Calculated properties

When Ge2Sb2Se2Te3 in Cm (+0.5% axial strain in the [100] direction) is calculated with r²SCAN (remark: doubtful: the gap is so narrow that the bands may be crossed or inverted), the theoretical Eg (direct) is 0.195 eV. When Sr2MgOsO6 in Fm-3m (+6.75% [110]/[001] shear strain) is calculated with GGA-PBE, the net magnetic moment μ is 0.19 Bohr magnetons per atom. When Ge7C in R3 is calculated with LDA (remark: without LO-TO splitting), the maximum zone-center phonon frequency (no LO-TO splitting) is 567 cm^-1. When TiAl4 in R-3m is calculated with EAM (force field), the average volume per atom is 17.0 Å³/atom. When Sn3Si5 in Pm is calculated with PET-OMat-S (machine-learned potential), the average volume per atom is 25.6 Å³/atom. We ran vdW-DF2 on InB3N4 in C2/m and found that its theoretical E_gap is 0.00 eV. Experiment gives SrHfO3 (orthorhombic perovskite, Pnma) a density of 7.6 g/cm³. When SrHfO3 in R3m is calculated with GGA-PBE, the calculated density is 7.356 g/cc, the average nearest-neighbor distance is 2.218 Å, the lattice parameter a is 5.852 Å, the lattice parameter c is 7.173 Å and the average Hf-site bond length (6 nearest neighbors) is 2.070 Å. When L10 TiGa (+0.8% isotropic strain within the (001) plane) is calculated with SevenNet-0 (machine-learned potential), the average volume per atom is 15.8 Å³/atom.